Calculated properties

Within r²SCAN+U, PbFeO(BO3) (Pnma) is found to have a formation energy from the elements of -1.99 eV/atom.

Nd10OSe14 (I41/acd) was studied in rev-vdW-DF2, where its formation energy from the elements equals -2.06 eV/atom.

Bi2ZnB2O7 (Pba2) was studied in rVV10, where its formation energy from the elements equals -1.93 eV/atom.

Within OFR2, Heusler Pd2HfAl (Fm-3m) is found to have a formation energy from the elements of -0.81 eV/atom.